DFT results

Calculations on a two-atom system of uncharged As and Lu in free space (lowest electronic state found, head-on collision, by centre-of-mass energy) with scalar-relativistic r2SCAN (remark: not checked against measurements) yield a distance of closest approach (at 1000 eV) of 0.664 Å and a distance of closest approach (at 3000 eV) of 0.4879 Å.

With RPBE on rescaled rev-vdW-DF2 geometries, we obtain for Cl in place of one Ti atom in the top plane of the Si/Ti-terminated C54-TiSi2(131) surface (axes a < b < c, Cl relaxes off the site) (remark: the same calculation in rev-vdW-DF2 missed its lab check on pure metals; metastable, as the impurity lies lower away from the site) a substitution energy (Cl taken from gaseous HCl minus ½ H2, Ti returned to solid Ti) of 0.92 eV.

Calculations on an isolated [2-1-10] nanowire with a diameter of 0.8 nm, made of hexagonal ruthenium (Ru) (space group P6<sub>3</sub>/mmc) (10 atoms per repeat) with RPBE on rescaled r2SCAN geometries (remark: not checked against measurements) yield an excess energy over the bulk crystal (0 K) of 1.228 eV/atom and an excess energy per nominal surface area (0 K) of 2.84 J/m².

Calculations on gas-phase negative ion formation via e⁻ + SiF(NH<sub>2</sub>)<sub>3</sub> → Si(NH<sub>2</sub>)<sub>3</sub> + F⁻ with r2SCAN-D4//ωB97X-D3(BJ) (remark: not checked against measurements) yield a thermochemical threshold energy at 0 K of 3.58 eV.